Simulation summary

gas-phase reaction CH3C(CH2)NC(CH3)NCCH2 → CH3C(CH2)NCCH2 + CH2CNH by transition-state theory on CCSD(T)//PBE0-D3(BJ) with Lindemann falloff (remark: the same calculation in ωB97M-V missed its lab check on main-group rates) -> log10 of the first-order rate constant in s⁻¹ at 300 °C under 100 Pa of N₂ -7.5
low-k organosilicate glass (SiCOH) with a 2:3 CH3:Si ratio (Si₂₇C₁₈O₄₅H₅₄ supercell), reaction Si-CH3 + H2O → Si-OH + CH4 of one molecule with one Si-CH3 bond, one representative site, d(Si–C) = 1.84 Å, attacked Si bound to 3 O + 1 C, leaving C to 3 H + 1 Si, ∠Si–C–X = 110°, 111°, 111° by transition-state theory on r2SCAN+rVV10 (remark: not checked against measurements; the glass is a bond-switching model; may be several orders of magnitude too high; no tunnelling or back reaction) -> log10 of the rate constant in s⁻¹ from the pre-reaction complex at 25 °C -22.7, log₁₀ k_eff (effective rate per bond in s⁻¹, equilibrium with 1 bar gas, 25 °C) -23.5
S migration at Rh(111) (toward the bulk), 1.8 S atoms/nm², from the lowest-energy site within 2.15 Å below the surface to the lowest-energy site at a depth of 2.15–4.3 Å by r2SCAN+rVV10 + harmonic transition-state theory on rescaled rev-vdW-DF2 geometries and vibrations (remark: not checked against measurements; the slab may have a lower magnetic state; a host atom moved far off its site; rough, as the saddle is mainly a motion of other atoms; the saddle leads to a state with a displaced host atom) -> base-10 logarithm of the rate constant in s⁻¹ at 200 °C -17.4, base-10 logarithm of the rate constant in s⁻¹ at 300 °C -12.1, base-10 logarithm of the rate constant in s⁻¹ at 400 °C -8.4
a-MgAl₂O₄, reaction Al-O + H2O → Al-OH + H-O of one molecule with one Al-O bond, attack on the Al of an AlO4 unit at one 1.83 Å bond chosen for a low saddle point, leaving O shared by 3 Al at 112° and 131° to that bond by transition-state theory on r2SCAN+rVV10 (remark: not checked against measurements; a learned potential made the glass; other bonds change too; the search is unsure in glasses with a metal; no tunnelling or back reaction) -> log10 of the rate constant in s⁻¹ from the pre-reaction complex at 400 °C 12.7, log10 of the rate constant in s⁻¹ from the pre-reaction complex at 900 °C 12.9
the gas-phase reaction Pt(CH3)3Cp → Pt(CH3)2 + cyclo[CH(CH3)CHCHCHCH] by transition-state theory on CCSD(T)//PBE0-D3(BJ) with Lindemann falloff (remark: the same calculation in ωB97M-V missed its lab check on main-group rates) -> log10 of the first-order rate constant in s⁻¹ at 300 °C under 100 Pa of N₂ -5.2
the gas-phase reaction CH2CCHC(CH2)OH → CH2CCHCCH + H2O by transition-state theory on PBE0-D3(BJ) with Lindemann falloff (remark: the same calculation in ωB97M-V missed its lab check on main-group rates) -> log10 of the first-order rate constant in s⁻¹ at 300 °C under 100 Pa of N₂ -12.9
inward diffusion of O at the Ir(111) surface, the most weakly bound atom of an adsorbed layer of 10.3 O atoms/nm² (6 per cell), with the others left on the surface, from its most stable site up to 2.15 Å deep to that 2.15 to 4.3 Å deep by RPBE + harmonic transition-state theory on rescaled rev-vdW-DF2 geometries and vibrations (remark: not checked against measurements) -> base-10 logarithm of the rate constant in s⁻¹ at 200 °C -18.3, base-10 logarithm of the rate constant in s⁻¹ at 300 °C -12.8, base-10 logarithm of the rate constant in s⁻¹ at 400 °C -8.9
outward hopping of atomic O at the Cu(100) facet, 1.7 O atoms/nm², from the most stable subsurface site within 2.15 Å of the surface to the most stable surface site by RPBE + harmonic transition-state theory on rescaled rev-vdW-DF2 geometries and vibrations -> base-10 logarithm of the rate constant in s⁻¹ at 200 °C 12.6, base-10 logarithm of the rate constant in s⁻¹ at 300 °C 12.7, base-10 logarithm of the rate constant in s⁻¹ at 400 °C 12.7
gas-phase reaction Al(C2H5)2Br → AlH(C2H5)Br + C2H4 by transition-state theory on ωB97M-V//PBE0-D3(BJ) with Lindemann falloff (remark: this method missed its lab check on main-group rates) -> log10 of the first-order rate constant in s⁻¹ at 300 °C under 100 Pa of N₂ 0.0
a-HfSiO₄, reaction Hf-O + H2 → Hf-H + H-O of one molecule with one Hf-O bond, one typical reaction site, bond length 2.07 Å, first shell of the attacked Hf: 6 O, of the leaving O: 1 Si and 2 Hf at 100° and 141° to the bond by transition-state theory on r2SCAN+rVV10 (remark: not checked against measurements; a learned potential made the glass; the search is unsure in glasses with a metal; rough, as the saddle's unstable mode wasn't resolved; the attacked bond doesn't fully break; no tunnelling or back reaction) -> log10 of the rate constant in s⁻¹ from the pre-reaction complex at 400 °C -1.8, log₁₀ k_eff (effective rate per bond in s⁻¹, equilibrium with 1 bar gas, 400 °C) -8.9, log10 of the rate constant in s⁻¹ from the pre-reaction complex at 900 °C 3.7, log₁₀ k_eff (effective rate per bond in s⁻¹, equilibrium with 1 bar gas, 900 °C) -2.5
inward diffusion of O at the Al-terminated γ-TiAl(110) surface, indices of the four-atom cell, 1.5 O atoms/nm², from its most stable site on the surface to that up to 2.15 Å deep by RPBE + harmonic transition-state theory on rescaled rev-vdW-DF2 geometries and vibrations (remark: not checked against measurements) -> base-10 logarithm of the rate constant in s⁻¹ at 200 °C -5.4, base-10 logarithm of the rate constant in s⁻¹ at 300 °C -2.2, base-10 logarithm of the rate constant in s⁻¹ at 400 °C 0.0
inward diffusion of N at the Mo(110) surface, 1.8 N atoms/nm², from its most stable site on the surface to that up to 2.15 Å deep by r2SCAN+rVV10 + harmonic transition-state theory on rescaled rev-vdW-DF2 geometries and vibrations -> base-10 logarithm of the rate constant in s⁻¹ at 200 °C -10.0, base-10 logarithm of the rate constant in s⁻¹ at 300 °C -6.0, base-10 logarithm of the rate constant in s⁻¹ at 400 °C -3.2